Simulation summary

C in Fd-3m, Al–Sn defect pair (Al_C–Sn_C), energetically preferred configuration in each charge state by HSE06 -> change in formation energy at a hydrostatic volume change of -1.5% (charge +1, Fermi level at the valence band top) 982 meV, change in formation energy at a hydrostatic volume change of +1.5% (charge +1, Fermi level at the valence band top) -959 meV, change in formation energy at -2% biaxial strain in the (001) plane in the most favourable orientation (charge +1, Fermi level at the valence band top) 2450 meV, change in formation energy at +2% biaxial strain in the (001) plane in the most favourable orientation (charge +1, Fermi level at the valence band top) -1995 meV, change in formation energy at -1% strain under uniaxial stress along [110] in the most favourable orientation (charge +1, Fermi level at the valence band top) 463 meV, change in formation energy at +1% strain under uniaxial stress along [110] in the most favourable orientation (charge +1, Fermi level at the valence band top) -646 meV
m-HfO2, Si–Li defect pair (Si_Hf–Li_i), energetically preferred configuration in each charge state by HSE06 (remark: not checked against measurements) -> change in formation energy at a hydrostatic volume change of -1.5% (charge +1, Fermi level at the valence band top) -89 meV, change in formation energy at a hydrostatic volume change of +1.5% (charge +1, Fermi level at the valence band top) 76 meV, change in formation energy at -2% biaxial strain in the (001) plane (charge +1, Fermi level at the valence band top) -570 meV, change in formation energy at +2% biaxial strain in the (001) plane (charge +1, Fermi level at the valence band top) 414 meV, change in formation energy at -1% strain under uniaxial stress along [100] (charge +1, Fermi level at the valence band top) -92 meV, change in formation energy at +1% strain under uniaxial stress along [100] (charge +1, Fermi level at the valence band top) 93 meV
α-Al2O3 in R-3c, Ge on Al's site next to Mg on Al's site, in its lowest form at each charge by HSE06 (remark: the supercell may bias an open shell's anisotropy; not checked against measurements) -> change in formation energy at a hydrostatic volume change of -1.5% (charge +1, Fermi level at the valence band top) 164 meV, change in formation energy at a hydrostatic volume change of +1.5% (charge +1, Fermi level at the valence band top) -162 meV, change in formation energy at +2% biaxial strain in the (001) plane (charge +1, Fermi level at the valence band top) -206 meV, change in formation energy at -1% strain under uniaxial stress along [100] in the most favourable orientation (charge +1, Fermi level at the valence band top) 41 meV, change in formation energy at +1% strain under uniaxial stress along [100] in the most favourable orientation (charge +1, Fermi level at the valence band top) -46 meV
zinc-blende GaAs in F-43m, Bi on Ga's site, in its lowest form at each charge by HSE06 -> change in formation energy at a hydrostatic volume change of -1.5% (charge +2, Fermi level at the valence band top) 141 meV, change in formation energy at a hydrostatic volume change of +1.5% (charge +2, Fermi level at the valence band top) -135 meV, change in formation energy at -2% biaxial strain in the (001) plane (charge +2, Fermi level at the valence band top) 375 meV, change in formation energy at +2% biaxial strain in the (001) plane (charge +2, Fermi level at the valence band top) 64 meV, change in formation energy at -1% strain under uniaxial stress along [110] (charge +2, Fermi level at the valence band top) 170 meV, change in formation energy at +1% strain under uniaxial stress along [110] (charge +2, Fermi level at the valence band top) 16 meV
wurtzite GaN in P63mc, In on Ga's site next to interstitial Ga, in its lowest form at each charge by HSE06 (remark: not checked against measurements) -> change in formation energy at a hydrostatic volume change of -1.5% (charge +1, Fermi level at the valence band top) 503 meV, change in formation energy at a hydrostatic volume change of +1.5% (charge +1, Fermi level at the valence band top) -487 meV, change in formation energy at -2% biaxial strain in the (001) plane (charge +1, Fermi level at the valence band top) 606 meV, change in formation energy at +2% biaxial strain in the (001) plane (charge +1, Fermi level at the valence band top) -515 meV, change in formation energy at -1% strain under uniaxial stress along [100] in the most favourable orientation (charge +1, Fermi level at the valence band top) 110 meV, change in formation energy at +1% strain under uniaxial stress along [100] in the most favourable orientation (charge +1, Fermi level at the valence band top) -123 meV
CuAu-I ordered As2GaIn, S–vacancy defect pair (S_As–V_Ga), ordered alloy, lowest-energy configuration for each charge state by HSE06 (remark: not checked against measurements) -> change in formation energy at a hydrostatic volume change of -1.5% (charge -2, Fermi level at the valence band top) -105 meV, change in formation energy at a hydrostatic volume change of +1.5% (charge -2, Fermi level at the valence band top) 86 meV, change in formation energy at -2% biaxial strain in the (001) plane (charge -2, Fermi level at the valence band top) -256 meV, change in formation energy at +2% biaxial strain in the (001) plane (charge -2, Fermi level at the valence band top) 71 meV, change in formation energy at -1% strain under uniaxial stress along [100] of the tetragonal cell in the most favourable orientation (charge -2, Fermi level at the valence band top) -146 meV, change in formation energy at +1% strain under uniaxial stress along [100] of the tetragonal cell in the most favourable orientation (charge -2, Fermi level at the valence band top) -43 meV
tetragonal rutile O2Sn, Sb–vacancy defect pair (Sb_Sn–V_O), energetically preferred configuration in each charge state by HSE06 (remark: not checked against measurements) -> change in formation energy at a hydrostatic volume change of -1.5% (charge +1, Fermi level at the valence band top) 11 meV, change in formation energy at a hydrostatic volume change of +1.5% (charge +1, Fermi level at the valence band top) -35 meV, change in formation energy at -2% biaxial strain in the (001) plane (charge +1, Fermi level at the valence band top) 21 meV, change in formation energy at +2% biaxial strain in the (001) plane (charge +1, Fermi level at the valence band top) -150 meV, change in formation energy at -1% strain under uniaxial stress along [100] (charge +1, Fermi level at the valence band top) 5 meV, change in formation energy at +1% strain under uniaxial stress along [100] (charge +1, Fermi level at the valence band top) -14 meV
zincblende InP, Rh-on-In substitution (Rh_In), energetically preferred configuration in each charge state by HSE06 (remark: the spin is unsure) -> change in formation energy at a hydrostatic volume change of -1.5% (charge 0) -108 meV, change in formation energy at a hydrostatic volume change of +1.5% (charge 0) 104 meV, change in formation energy at -2% biaxial strain in the (001) plane in the most favourable orientation (charge 0) -209 meV, change in formation energy at +2% biaxial strain in the (001) plane in the most favourable orientation (charge 0) -1 meV, change in formation energy at -1% strain under uniaxial stress along [110] in the most favourable orientation (charge 0) -72 meV, change in formation energy at +1% strain under uniaxial stress along [110] in the most favourable orientation (charge 0) -1 meV
monoclinic O2Zr, Al–N defect pair (Al_Zr–N_O), energetically preferred configuration in each charge state by HSE06 (remark: not checked against measurements) -> change in formation energy at a hydrostatic volume change of -1.5% (charge +2, Fermi level at the valence band top) -29 meV, change in formation energy at a hydrostatic volume change of +1.5% (charge +2, Fermi level at the valence band top) 4 meV, change in formation energy at -2% biaxial strain in the (001) plane (charge +2, Fermi level at the valence band top) -8 meV, change in formation energy at +2% biaxial strain in the (001) plane (charge +2, Fermi level at the valence band top) -168 meV, change in formation energy at -1% strain under uniaxial stress along [100] (charge +2, Fermi level at the valence band top) 30 meV, change in formation energy at +1% strain under uniaxial stress along [100] (charge +2, Fermi level at the valence band top) -40 meV
wurtzite AlN in P63mc, S–S defect pair (S_N–S_N), energetically preferred configuration in each charge state by HSE06 (remark: not checked against measurements) -> change in formation energy at a hydrostatic volume change of -1.5% (charge 0) 564 meV, change in formation energy at a hydrostatic volume change of +1.5% (charge 0) -555 meV, change in formation energy at -2% biaxial strain in the (001) plane (charge 0) 878 meV, change in formation energy at +2% biaxial strain in the (001) plane (charge 0) -953 meV, change in formation energy at -1% strain under uniaxial stress along [100] in the most favourable orientation (charge 0) 128 meV, change in formation energy at +1% strain under uniaxial stress along [100] in the most favourable orientation (charge 0) -205 meV
HfO4Zr in Pc, La–N defect pair (La_Hf–N_O), ordered alloy, lowest-energy configuration for each charge state by HSE06 (remark: not checked against measurements) -> change in formation energy at a hydrostatic volume change of -1.5% (charge +2, Fermi level at the valence band top) 346 meV, change in formation energy at a hydrostatic volume change of +1.5% (charge +2, Fermi level at the valence band top) -353 meV, change in formation energy at -2% biaxial strain in the (001) plane (charge +2, Fermi level at the valence band top) 682 meV, change in formation energy at +2% biaxial strain in the (001) plane (charge +2, Fermi level at the valence band top) -784 meV, change in formation energy at -1% strain under uniaxial stress along [100] (charge +2, Fermi level at the valence band top) 163 meV, change in formation energy at +1% strain under uniaxial stress along [100] (charge +2, Fermi level at the valence band top) -166 meV
quartz (O2Si) in P3221, Sn–H defect pair (Sn_Si–H_i), energetically preferred configuration in each charge state by HSE06 (remark: the supercell may bias an open shell's anisotropy; not checked against measurements) -> change in formation energy at a hydrostatic volume change of -1.5% (charge 0) 100 meV, change in formation energy at a hydrostatic volume change of +1.5% (charge 0) -97 meV, change in formation energy at -2% biaxial strain in the (001) plane (charge 0) 258 meV, change in formation energy at +2% biaxial strain in the (001) plane (charge 0) -273 meV, change in formation energy at -1% strain under uniaxial stress along [100] in the most favourable orientation (charge 0) 32 meV, change in formation energy at +1% strain under uniaxial stress along [100] in the most favourable orientation (charge 0) -79 meV
4H-CSi, Ga–Mg defect pair (Ga_Si–Mg_Si), energetically preferred configuration in each charge state by HSE06 (remark: not checked against measurements) -> change in formation energy at a hydrostatic volume change of -1.5% (charge 0) 260 meV, change in formation energy at a hydrostatic volume change of +1.5% (charge 0) -257 meV, change in formation energy at -2% biaxial strain in the (001) plane (charge 0) 670 meV, change in formation energy at +2% biaxial strain in the (001) plane (charge 0) -721 meV, change in formation energy at -1% strain under uniaxial stress along [100] in the most favourable orientation (charge 0) 127 meV, change in formation energy at +1% strain under uniaxial stress along [100] in the most favourable orientation (charge 0) -147 meV
cubic Y2O3 in Ia-3, Sb on Y's site, in its lowest form at each charge by HSE06 (remark: not checked against measurements) -> change in formation energy at a hydrostatic volume change of -1.5% (charge +2, Fermi level at the valence band top) -126 meV, change in formation energy at a hydrostatic volume change of +1.5% (charge +2, Fermi level at the valence band top) 118 meV, change in formation energy at -2% biaxial strain in the (001) plane in the most favourable orientation (charge +2, Fermi level at the valence band top) -104 meV, change in formation energy at +2% biaxial strain in the (001) plane in the most favourable orientation (charge +2, Fermi level at the valence band top) 270 meV, change in formation energy at -1% strain under uniaxial stress along [110] in the most favourable orientation (charge +2, Fermi level at the valence band top) -35 meV, change in formation energy at +1% strain under uniaxial stress along [110] in the most favourable orientation (charge +2, Fermi level at the valence band top) 36 meV
β-Ga2O3 in C2/m, Ge–Mg defect pair (Ge_Ga–Mg_Ga), energetically preferred configuration in each charge state by HSE06 (remark: the supercell may bias an open shell's anisotropy; not checked against measurements) -> change in formation energy at a hydrostatic volume change of -1.5% (charge +1, Fermi level at the valence band top) 57 meV, change in formation energy at a hydrostatic volume change of +1.5% (charge +1, Fermi level at the valence band top) -60 meV, change in formation energy at -2% biaxial strain in the (001) plane (charge +1, Fermi level at the valence band top) 225 meV, change in formation energy at +2% biaxial strain in the (001) plane (charge +1, Fermi level at the valence band top) -167 meV, change in formation energy at -1% strain under uniaxial stress along [100] (charge +1, Fermi level at the valence band top) 62 meV, change in formation energy at +1% strain under uniaxial stress along [100] (charge +1, Fermi level at the valence band top) -62 meV
MgO in Fm-3m, Sc on Mg's site next to a vacancy of Mg, in its lowest form at each charge by HSE06 (remark: not checked against measurements) -> change in formation energy at a hydrostatic volume change of -1.5% (charge -1, Fermi level at the valence band top) 86 meV, change in formation energy at a hydrostatic volume change of +1.5% (charge -1, Fermi level at the valence band top) -87 meV, change in formation energy at -2% biaxial strain in the (001) plane in the most favourable orientation (charge -1, Fermi level at the valence band top) 70 meV, change in formation energy at +2% biaxial strain in the (001) plane in the most favourable orientation (charge -1, Fermi level at the valence band top) -207 meV, change in formation energy at -1% strain under uniaxial stress along [110] in the most favourable orientation (charge -1, Fermi level at the valence band top) -9 meV, change in formation energy at +1% strain under uniaxial stress along [110] in the most favourable orientation (charge -1, Fermi level at the valence band top) -88 meV
wurtzite ZnO in P63mc, Ag on Zn's site next to interstitial Li, in its lowest form at each charge by HSE06 (remark: not checked against measurements) -> change in formation energy at a hydrostatic volume change of -1.5% (charge +1, Fermi level at the valence band top) 166 meV, change in formation energy at a hydrostatic volume change of +1.5% (charge +1, Fermi level at the valence band top) -163 meV, change in formation energy at -2% biaxial strain in the (001) plane (charge +1, Fermi level at the valence band top) 166 meV, change in formation energy at +2% biaxial strain in the (001) plane (charge +1, Fermi level at the valence band top) -185 meV, change in formation energy at -1% strain under uniaxial stress along [100] in the most favourable orientation (charge +1, Fermi level at the valence band top) 32 meV, change in formation energy at +1% strain under uniaxial stress along [100] in the most favourable orientation (charge +1, Fermi level at the valence band top) -27 meV
zincblende SZn, Ag–H defect pair (Ag_Zn–H_i), energetically preferred configuration in each charge state by HSE06 (remark: the pair may not be bound; not checked against measurements) -> change in formation energy at a hydrostatic volume change of -1.5% (charge -2, Fermi level at the valence band top) 90 meV, change in formation energy at a hydrostatic volume change of +1.5% (charge -2, Fermi level at the valence band top) -96 meV, change in formation energy at -2% biaxial strain in the (001) plane in the most favourable orientation (charge -2, Fermi level at the valence band top) -21 meV, change in formation energy at +2% biaxial strain in the (001) plane in the most favourable orientation (charge -2, Fermi level at the valence band top) -298 meV, change in formation energy at -1% strain under uniaxial stress along [110] in the most favourable orientation (charge -2, Fermi level at the valence band top) -74 meV, change in formation energy at +1% strain under uniaxial stress along [110] in the most favourable orientation (charge -2, Fermi level at the valence band top) -90 meV
c-In2O3, Sn–O defect pair (Sn_In–O_i), energetically preferred configuration in each charge state by HSE06 (remark: not checked against measurements) -> change in formation energy at a hydrostatic volume change of -1.5% (charge +1, Fermi level at the valence band top) 108 meV, change in formation energy at a hydrostatic volume change of +1.5% (charge +1, Fermi level at the valence band top) -104 meV, change in formation energy at -2% biaxial strain in the (001) plane in the most favourable orientation (charge +1, Fermi level at the valence band top) 126 meV, change in formation energy at +2% biaxial strain in the (001) plane in the most favourable orientation (charge +1, Fermi level at the valence band top) -155 meV, change in formation energy at -1% strain under uniaxial stress along [110] in the most favourable orientation (charge +1, Fermi level at the valence band top) -10 meV, change in formation energy at +1% strain under uniaxial stress along [110] in the most favourable orientation (charge +1, Fermi level at the valence band top) -77 meV
zinc-blende AlAs in F-43m, Be on Al's site next to Si on Al's site, in its lowest form at each charge by HSE06 (remark: not checked against measurements) -> change in formation energy at a hydrostatic volume change of -1.5% (charge 0) -118 meV, change in formation energy at a hydrostatic volume change of +1.5% (charge 0) 112 meV, change in formation energy at -2% biaxial strain in the (001) plane in the most favourable orientation (charge 0) -167 meV, change in formation energy at +2% biaxial strain in the (001) plane in the most favourable orientation (charge 0) 156 meV, change in formation energy at -1% strain under uniaxial stress along [110] in the most favourable orientation (charge 0) -41 meV, change in formation energy at +1% strain under uniaxial stress along [110] in the most favourable orientation (charge 0) 38 meV
ZnTe in F-43m, Sb on Zn's site, in its lowest form at each charge by HSE06 (remark: not checked against measurements) -> change in formation energy at a hydrostatic volume change of -1.5% (charge +1, Fermi level at the valence band top) 130 meV, change in formation energy at a hydrostatic volume change of +1.5% (charge +1, Fermi level at the valence band top) -125 meV, change in formation energy at -2% biaxial strain in the (001) plane in the most favourable orientation (charge +1, Fermi level at the valence band top) 211 meV, change in formation energy at +2% biaxial strain in the (001) plane in the most favourable orientation (charge +1, Fermi level at the valence band top) -65 meV, change in formation energy at -1% strain under uniaxial stress along [110] in the most favourable orientation (charge +1, Fermi level at the valence band top) 82 meV, change in formation energy at +1% strain under uniaxial stress along [110] in the most favourable orientation (charge +1, Fermi level at the valence band top) -20 meV
cubic AsB in F-43m, Bi-on-B substitution (Bi_B), energetically preferred configuration in each charge state by HSE06 (remark: not checked against measurements) -> change in formation energy at a hydrostatic volume change of -1.5% (charge +2, Fermi level at the valence band top) 393 meV, change in formation energy at a hydrostatic volume change of +1.5% (charge +2, Fermi level at the valence band top) -381 meV, change in formation energy at -2% biaxial strain in the (001) plane in the most favourable orientation (charge +2, Fermi level at the valence band top) 1017 meV, change in formation energy at +2% biaxial strain in the (001) plane in the most favourable orientation (charge +2, Fermi level at the valence band top) -386 meV, change in formation energy at -1% strain under uniaxial stress along [110] in the most favourable orientation (charge +2, Fermi level at the valence band top) 334 meV, change in formation energy at +1% strain under uniaxial stress along [110] in the most favourable orientation (charge +2, Fermi level at the valence band top) -97 meV
c-Si, Al–Te defect pair (Al_Si–Te_Si), energetically preferred configuration in each charge state by HSE06 -> change in formation energy at a hydrostatic volume change of -1.5% (charge 0) 146 meV, change in formation energy at a hydrostatic volume change of +1.5% (charge 0) -145 meV, change in formation energy at -1% strain under uniaxial stress along [110] in the most favourable orientation (charge 0) 33 meV, change in formation energy at +1% strain under uniaxial stress along [110] in the most favourable orientation (charge 0) -94 meV
rhombohedral AlLaO3 in R-3c, Ca–Ca defect pair (Ca_La–Ca_La), energetically preferred configuration in each charge state by HSE06 (remark: rough, as the host's stress is far from linear; not checked against measurements) -> change in formation energy at a hydrostatic volume change of -1.5% (charge 0) -8 meV, change in formation energy at a hydrostatic volume change of +1.5% (charge 0) -5 meV, change in formation energy at +2% biaxial strain in the (001) plane (charge 0) 36 meV, change in formation energy at -1% strain under uniaxial stress along [100] in the most favourable orientation (charge 0) -62 meV, change in formation energy at +1% strain under uniaxial stress along [100] in the most favourable orientation (charge 0) -14 meV